We ran DFT-r2SCAN on a 180° domain wall of (010) orientation in HfO2 in its polar orthorhombic Pca2_1 structure (model with retained tetragonal pattern and half-cell polar-layer offset, -2% biaxial strain perpendicular to the polarization axis) (remark: not checked against measurements) and found that its domain-wall energy is 436.6 mJ/m², its DW motion barrier for a uniform one-step displacement of the whole wall, O confined to its cation tetrahedron is 125.1 mJ/m² and its change in polarization across the wall, with oxygen staying in its cation tetrahedron is 117.5 μC/cm2. When the 180° domain wall on (010) in polar orthorhombic (Pca21) ZrO2 (with the tetragonal pattern kept and the polar layers shifted by half a cell, strained across the polar axis by -3% along a and 0% along b) is calculated with DFT-r2SCAN (remark: not checked against measurements), the domain-wall energy is 247.5 mJ/m², the DW motion barrier for a uniform one-step displacement of the whole wall, O confined to its cation tetrahedron is 21.1 mJ/m² and the change in polarization across the wall, with oxygen staying in its cation tetrahedron is 112.8 μC/cm2.